Relaxed structures from a DFT study of Ni on In's site at the In core of the perfect 60° dislocation in InP (F-43m)

They can include metastable forms and reference structures, such as a clean host or a free molecule. Learned potentials proposed many of the starting structures, and made any amorphous part.

The defect in the dipole's cell (In287NiP288, charge +1), relaxed in r2SCAN:
576
Lattice="19.6787 -20.5315 -0.9592 23.5939 20.5315 0.4259 0 0 16.707" pbc="T T T"
P 25.828 -0.45 -0.299
In 28.182 0.47 -0.301
P 23.952 -3.834 -0.057
In 19.071 -2.967 -0.06
P 16.725 -3.873 0.043
In 26.366 -2.974 -0.047
P 21.721 -7.246 0.126
P 29.085 -7.189 0.138
In 24.128 -6.395 0.094
P 31.558 -3.599 0.081
P 21.497 -17.532 0.212
In 23.954 -16.65 0.205
P 24.128 -14.085 0.225
In 26.574 -13.251 0.233
P 26.638 -10.667 0.194
In 21.78 -9.807 0.201
In 29.072 -9.8 0.221
In 16.915 -6.417 0.209
In 31.511 -6.241 0.19
In 16.793 -16.674 0.276
P 16.943 -14.121 0.339
In 19.339 -13.234 0.264
P 19.38 -10.677 0.262
In 14.626 -9.851 0.398
P 14.558 -7.32 0.408
In 12.039 -3.235 0.427
In 34.137 -2.926 0.401
P 12.244 -10.708 0.535
In 9.812 -6.648 0.643
P 42.091 -0.459 0.59
In 37.396 0.467 0.646
P 34.861 -0.417 0.707
P 7.395 -7.34 0.763
P 9.751 -4.152 0.802
P 37.975 2.972 0.778
In 5.349 -2.934 0.929
In 33.451 4.105 0.888
In 35.856 7.308 0.886
Ni 31.489 0.863 1.035
P 33.43 6.601 0.992
P 6.047 -0.439 1.123
In 1.28 0.47 1.109
P 31.186 3.013 1.083
In 31.008 10.674 1.107
In 8.565 0.401 1.184
P 9.215 2.903 1.19
In 28.673 7.333 1.195
P 28.618 9.86 1.214
In 11.796 3.652 1.32
P 11.771 6.278 1.268
P 26.319 6.417 1.309
In 14.195 7.221 1.331
P 14.208 9.831 1.261
P 21.486 9.816 1.344
In 16.644 10.68 1.328
In 23.884 10.692 1.31
P 16.718 13.264 1.327
P 23.947 13.25 1.345
In 26.34 14.15 1.297
In 26.482 3.871 1.359
P 19.12 6.395 1.388
In 21.527 7.254 1.374
In 19.165 14.096 1.367
P 19.383 16.662 1.435
P 26.537 16.703 1.391
In 21.841 17.546 1.439
P 14.914 -0.534 1.507
P 16.868 2.964 1.458
P 24.134 2.962 1.481
In 19.282 3.831 1.484
In 17.282 0.416 1.637
P 22.194 -0.453 1.738
P 29.743 -0.243 1.737
In 24.567 0.431 1.741
P 20.296 -3.84 2.047
In 22.682 -2.98 2.007
P 27.729 -3.742 2.07
In 15.504 -3.011 2.102
In 30.175 -2.799 2.11
P 25.396 -7.216 2.193
In 20.496 -6.393 2.208
In 27.821 -6.334 2.208
In 20.339 -16.653 2.305
P 20.518 -14.094 2.346
In 22.935 -13.22 2.314
P 22.997 -10.652 2.291
P 30.274 -10.717 2.323
In 25.42 -9.796 2.275
P 18.116 -7.268 2.297
P 32.726 -7.165 2.305
P 17.916 -17.571 2.351
In 15.794 -13.235 2.437
In 18.19 -9.818 2.354
P 15.807 -10.696 2.475
In 13.363 -6.492 2.509
In 35.193 -6.379 2.453
P 13.222 -3.961 2.518
P 35.357 -3.796 2.501
In 11.046 -9.914 2.641
In 37.874 -2.996 2.563
P 11.013 -7.403 2.713
P 38.483 -0.478 2.713
In 40.958 0.437 2.685
In 33.782 0.824 2.669
In 6.277 -6.445 2.872
In 8.759 -3.181 2.933
In 36.917 3.923 2.881
P 6.36 -3.906 3
P 34.489 3.227 3.006
P 36.996 6.451 2.966
In 32.246 7.37 3.111
P 2.437 -0.427 3.18
In 4.911 0.469 3.218
P 5.47 2.997 3.246
In 29.991 3.933 3.154
P 29.891 6.47 3.239
P 32.215 9.884 3.178
P 9.533 -0.739 3.271
In 7.98 3.802 3.28
P 8.1 6.384 3.283
In 10.561 7.2 3.347
In 13.004 10.747 3.335
In 27.445 10.721 3.311
P 13.147 2.859 3.415
P 27.679 3.002 3.45
P 15.457 6.38 3.434
In 25.122 7.275 3.399
P 17.862 9.817 3.421
P 25.068 9.827 3.391
In 20.284 10.67 3.433
P 27.475 13.261 3.373
In 22.776 14.113 3.441
In 13.597 0.29 3.504
In 15.57 3.798 3.517
P 22.74 6.398 3.466
In 17.883 7.243 3.468
P 20.359 13.236 3.451
P 22.999 16.671 3.515
In 25.419 17.588 3.492
P 20.531 2.972 3.589
In 22.916 3.844 3.55
In 28.252 0.511 3.706
P 18.551 -0.448 3.769
P 25.887 -0.435 3.822
In 20.933 0.43 3.783
P 23.958 -3.828 4.118
In 19.06 -2.967 4.111
In 26.371 -2.963 4.121
P 16.712 -3.868 4.214
P 21.723 -7.243 4.301
P 29.089 -7.182 4.315
In 24.131 -6.39 4.268
P 31.564 -3.579 4.266
P 21.503 -17.533 4.383
In 16.784 -16.677 4.443
In 23.961 -16.653 4.377
P 24.131 -14.087 4.399
In 26.577 -13.253 4.407
In 19.337 -13.234 4.438
P 19.381 -10.677 4.437
P 26.641 -10.667 4.369
In 21.781 -9.805 4.376
In 29.074 -9.794 4.396
In 16.912 -6.411 4.383
In 31.514 -6.225 4.368
P 11.432 -0.636 4.399
P 16.94 -14.124 4.512
In 14.625 -9.844 4.573
P 14.556 -7.313 4.584
In 12.057 -3.089 4.633
In 34.145 -2.855 4.567
P 12.245 -10.702 4.714
P 42.111 -0.465 4.749
In 9.82 -6.62 4.82
P 34.74 -0.312 4.764
In 37.303 0.464 4.76
P 7.406 -7.33 4.941
P 37.97 2.956 4.946
P 9.799 -4.128 4.984
In 5.341 -2.933 5.109
In 35.855 7.314 5.073
In 33.424 4.091 5.159
P 33.437 6.593 5.19
P 6.033 -0.447 5.31
In 8.565 0.394 5.33
In 1.299 0.467 5.273
P 31.094 3.172 5.299
In 28.679 7.322 5.327
In 31.013 10.683 5.282
P 9.212 2.903 5.37
P 11.773 6.263 5.442
P 14.208 9.829 5.438
P 28.625 9.854 5.375
In 11.796 3.623 5.477
In 26.475 3.868 5.531
P 26.324 6.414 5.48
In 14.191 7.217 5.506
P 21.487 9.815 5.521
In 16.644 10.679 5.504
In 23.886 10.691 5.485
P 23.946 13.249 5.522
P 16.721 13.264 5.5
In 19.168 14.097 5.541
In 26.34 14.147 5.475
P 16.87 2.965 5.633
P 24.128 2.96 5.648
P 19.122 6.396 5.566
In 21.528 7.254 5.552
P 19.384 16.661 5.602
P 26.533 16.699 5.57
In 21.843 17.543 5.609
P 14.937 -0.538 5.684
In 19.281 3.832 5.659
In 17.285 0.418 5.822
P 22.201 -0.451 5.894
P 29.333 -0.428 5.914
In 24.581 0.43 5.863
P 20.291 -3.838 6.218
P 27.687 -3.801 6.249
In 22.678 -2.979 6.178
In 15.508 -3.001 6.289
In 30.129 -2.896 6.302
In 31.385 0.883 6.342
P 25.376 -7.24 6.369
In 20.496 -6.39 6.382
In 27.798 -6.376 6.388
P 17.916 -17.572 6.516
In 20.337 -16.656 6.473
P 20.515 -14.098 6.519
In 22.932 -13.227 6.486
P 22.989 -10.662 6.466
P 30.275 -10.719 6.497
In 18.192 -9.813 6.529
In 25.411 -9.814 6.45
P 18.115 -7.264 6.471
P 32.728 -7.159 6.48
In 15.805 -13.229 6.614
P 15.811 -10.69 6.648
In 35.194 -6.367 6.616
P 35.369 -3.781 6.648
In 13.363 -6.479 6.684
P 13.227 -3.956 6.691
In 37.884 -2.984 6.731
In 11.048 -9.902 6.819
P 38.478 -0.463 6.817
In 40.953 0.438 6.822
P 11.015 -7.393 6.89
In 6.279 -6.443 7.048
In 8.765 -3.171 7.101
In 34.023 0.697 7.05
In 36.946 3.933 7.056
P 37.012 6.458 7.143
P 6.366 -3.905 7.175
P 34.558 3.173 7.2
In 32.253 7.389 7.294
P 2.425 -0.427 7.362
In 4.9 0.466 7.393
P 5.467 2.995 7.422
In 29.908 4.071 7.371
P 29.864 6.574 7.433
P 32.217 9.901 7.358
P 9.524 -0.728 7.454
In 7.979 3.798 7.454
P 8.1 6.382 7.459
In 10.564 7.194 7.516
In 13.003 10.75 7.51
In 27.452 10.71 7.48
P 27.48 13.253 7.547
In 13.564 0.274 7.648
P 13.144 2.851 7.584
P 27.649 3.006 7.641
P 15.456 6.375 7.609
P 22.746 6.394 7.641
In 17.881 7.24 7.645
In 25.127 7.275 7.573
P 17.862 9.816 7.598
P 25.071 9.826 7.566
In 20.283 10.67 7.61
P 20.358 13.237 7.628
In 22.775 14.113 7.618
In 15.566 3.792 7.69
In 22.917 3.839 7.727
P 22.994 16.672 7.692
In 25.415 17.588 7.669
P 20.532 2.971 7.764
P 18.564 -0.448 7.947
In 28.066 0.489 7.949
P 25.753 -0.477 8.018
In 20.947 0.43 7.954
P 23.936 -3.846 8.294
In 19.064 -2.967 8.289
In 26.35 -2.991 8.299
In 24.119 -6.405 8.446
P 16.72 -3.87 8.395
P 31.576 -3.573 8.449
In 23.956 -16.652 8.548
P 26.64 -10.669 8.546
P 21.713 -7.251 8.478
P 29.089 -7.191 8.493
In 31.516 -6.227 8.547
P 21.498 -17.533 8.556
In 16.805 -16.677 8.62
P 24.129 -14.087 8.574
In 26.576 -13.255 8.581
In 19.342 -13.234 8.615
P 19.378 -10.678 8.614
In 21.778 -9.811 8.553
In 29.075 -9.802 8.573
In 16.913 -6.411 8.56
P 11.415 -0.63 8.597
P 16.95 -14.124 8.688
In 14.626 -9.846 8.747
P 14.558 -7.316 8.754
In 12.062 -3.082 8.799
In 34.197 -2.9 8.752
P 12.246 -10.704 8.889
P 42.08 -0.453 8.916
In 9.821 -6.613 8.996
P 35.026 -0.434 9.042
In 37.473 0.439 8.964
P 7.407 -7.326 9.12
P 38.003 2.959 9.122
P 9.803 -4.122 9.157
In 35.856 7.311 9.246
In 5.341 -2.933 9.28
In 33.441 4.078 9.305
In 1.269 0.47 9.441
P 31.079 3.214 9.448
P 33.441 6.583 9.36
P 6.023 -0.445 9.492
In 8.557 0.39 9.512
In 28.662 7.351 9.545
In 31.013 10.689 9.463
P 9.206 2.899 9.551
In 11.791 3.615 9.642
P 11.772 6.258 9.617
P 14.207 9.828 9.613
P 28.619 9.876 9.568
In 26.341 14.143 9.648
In 26.458 3.875 9.725
P 19.124 6.392 9.741
P 26.315 6.42 9.665
In 14.19 7.214 9.679
In 21.531 7.251 9.728
P 21.488 9.814 9.697
In 16.642 10.684 9.676
In 23.887 10.689 9.662
P 23.946 13.248 9.699
P 16.715 13.272 9.67
In 19.162 14.103 9.715
P 26.532 16.697 9.745
P 16.87 2.961 9.809
P 24.117 2.958 9.835
In 19.283 3.828 9.837
P 19.379 16.669 9.777
In 21.836 17.551 9.784
P 14.931 -0.543 9.855
In 17.282 0.413 9.995
P 22.172 -0.46 10.089
P 29.313 -0.423 10.076
In 24.539 0.427 10.082
In 31.422 0.855 10.296
P 20.286 -3.844 10.399
P 27.679 -3.805 10.425
In 22.672 -2.987 10.359
P 25.374 -7.243 10.546
In 15.511 -2.999 10.466
In 30.117 -2.893 10.469
P 22.989 -10.662 10.643
In 25.411 -9.816 10.627
In 20.492 -6.395 10.56
In 27.796 -6.381 10.563
P 17.932 -17.57 10.699
In 20.348 -16.656 10.654
P 20.519 -14.098 10.697
In 22.934 -13.227 10.664
P 30.274 -10.725 10.675
In 18.191 -9.815 10.707
P 18.111 -7.266 10.65
P 32.726 -7.166 10.658
In 15.806 -13.235 10.786
P 15.812 -10.697 10.822
In 35.196 -6.388 10.805
In 13.365 -6.49 10.854
P 13.233 -3.969 10.855
P 35.377 -3.808 10.857
In 37.89 -2.992 10.919
In 11.048 -9.908 10.993
In 40.99 0.436 11.035
P 11.015 -7.399 11.063
P 38.539 -0.483 11.06
In 34.02 0.681 11.136
In 6.277 -6.439 11.223
In 36.946 3.925 11.22
P 6.367 -3.902 11.348
In 8.768 -3.175 11.272
P 37.013 6.451 11.315
P 34.558 3.157 11.357
P 2.394 -0.422 11.534
In 32.256 7.378 11.465
P 32.218 9.89 11.533
P 9.544 -0.735 11.65
In 4.861 0.475 11.553
P 5.456 2.997 11.598
In 7.968 3.804 11.625
In 29.923 4.037 11.574
P 8.096 6.385 11.636
P 29.872 6.549 11.619
In 10.562 7.189 11.689
P 25.068 9.827 11.747
In 13.002 10.743 11.686
In 27.445 10.721 11.669
P 27.477 13.262 11.728
In 13.584 0.285 11.829
P 13.142 2.852 11.759
P 27.65 3.007 11.823
P 15.456 6.375 11.783
P 22.743 6.395 11.823
In 17.881 7.241 11.818
In 25.123 7.275 11.761
P 17.859 9.818 11.77
In 20.281 10.672 11.784
P 20.353 13.24 11.802
In 22.77 14.116 11.792
In 25.406 17.588 11.838
P 20.535 2.97 11.948
In 15.567 3.792 11.864
In 22.92 3.84 11.919
P 22.985 16.676 11.867
P 18.559 -0.449 12.129
In 28.105 0.502 12.147
P 25.781 -0.466 12.203
In 20.941 0.429 12.15
P 23.938 -3.844 12.472
In 19.063 -2.968 12.469
In 26.35 -2.986 12.479
In 24.12 -6.404 12.622
P 16.715 -3.866 12.578
P 31.563 -3.581 12.618
P 21.498 -17.532 12.743
In 23.955 -16.652 12.731
P 26.638 -10.67 12.724
In 21.778 -9.811 12.73
In 29.074 -9.805 12.749
P 21.714 -7.251 12.655
P 29.086 -7.194 12.669
In 16.913 -6.409 12.74
In 31.512 -6.233 12.722
In 16.807 -16.677 12.794
P 24.128 -14.087 12.754
In 26.574 -13.255 12.761
In 19.342 -13.235 12.791
P 19.379 -10.679 12.791
P 11.439 -0.662 12.763
P 16.948 -14.123 12.866
In 14.628 -9.857 12.921
P 14.562 -7.327 12.924
In 34.17 -2.901 12.935
In 12.072 -3.117 12.961
P 12.245 -10.71 13.063
P 42.098 -0.459 13.128
In 37.421 0.444 13.144
In 9.822 -6.628 13.171
P 34.936 -0.409 13.207
P 7.405 -7.328 13.292
P 9.805 -4.136 13.326
P 38.004 2.956 13.291
In 5.327 -2.934 13.444
In 35.854 7.304 13.415
In 33.44 4.056 13.461
P 33.442 6.565 13.531
In 8.479 0.407 13.645
In 1.284 0.47 13.641
P 31.103 3.148 13.635
In 31.01 10.688 13.632
P 5.98 -0.437 13.651
P 9.191 2.896 13.723
In 28.667 7.339 13.722
P 28.62 9.866 13.745
In 11.779 3.615 13.808
P 11.768 6.256 13.794
P 26.32 6.413 13.847
P 14.207 9.824 13.789
In 23.882 10.693 13.839
In 26.334 14.148 13.825
In 26.488 3.867 13.928
P 19.12 6.395 13.917
In 14.188 7.212 13.853
In 21.527 7.253 13.906
P 21.484 9.816 13.873
In 16.643 10.675 13.856
P 16.72 13.26 13.856
P 23.941 13.252 13.873
In 19.165 14.098 13.897
P 26.52 16.701 13.918
P 14.925 -0.534 14.048
P 16.867 2.962 13.986
P 24.138 2.961 14.022
In 19.281 3.831 14.014
P 19.382 16.664 13.968
In 21.84 17.548 13.969
In 17.289 0.413 14.174
P 22.201 -0.451 14.274
P 29.322 -0.423 14.274
In 24.578 0.433 14.275
In 22.68 -2.981 14.538
P 20.294 -3.84 14.576
P 27.681 -3.804 14.6
In 30.119 -2.89 14.644
P 25.374 -7.242 14.723
In 20.497 -6.392 14.739
In 27.795 -6.379 14.738
In 15.516 -2.993 14.655
In 20.337 -16.656 14.837
In 22.931 -13.227 14.843
P 22.988 -10.663 14.821
In 25.409 -9.815 14.804
P 18.116 -7.265 14.827
P 32.727 -7.169 14.832
In 31.349 0.9 14.819
P 17.914 -17.569 14.884
P 20.514 -14.098 14.876
P 30.273 -10.722 14.853
In 18.194 -9.814 14.883
In 15.809 -13.227 14.964
P 15.812 -10.69 15.003
In 13.373 -6.518 15.027
In 35.194 -6.387 14.981
P 13.244 -3.994 15.02
P 35.368 -3.804 15.033
In 37.881 -2.992 15.101
In 11.05 -9.913 15.167
P 11.015 -7.404 15.242
In 40.957 0.438 15.219
P 38.481 -0.471 15.25
In 34.051 0.711 15.337
In 6.266 -6.458 15.398
In 8.73 -3.235 15.432
In 36.97 3.939 15.386
P 6.329 -3.919 15.518
P 34.586 3.178 15.519
P 37.016 6.461 15.49
In 32.254 7.392 15.621
P 2.42 -0.424 15.726
P 32.216 9.901 15.704
P 9.428 -0.755 15.765
In 4.885 0.479 15.751
P 5.461 3.001 15.78
In 7.971 3.804 15.807
In 29.985 4.036 15.763
P 8.096 6.385 15.816
P 29.881 6.545 15.799
In 27.443 10.712 15.845
In 10.56 7.193 15.866
In 25.121 7.278 15.934
P 25.064 9.828 15.921
In 13.003 10.742 15.862
P 27.466 13.253 15.902
In 13.685 0.403 16.046
P 13.139 2.907 15.951
P 27.705 2.986 16.01
In 15.588 3.815 16.046
P 15.457 6.388 15.962
P 22.741 6.395 15.997
In 17.886 7.245 15.997
P 17.862 9.819 15.952
In 20.283 10.672 15.963
P 20.357 13.238 15.982
In 22.774 14.115 15.972
P 22.994 16.673 16.049
In 25.414 17.589 16.024
P 20.531 2.972 16.121
In 22.916 3.841 16.091
P 18.563 -0.449 16.304
In 20.944 0.432 16.323
P 11.454 -0.829 16.467
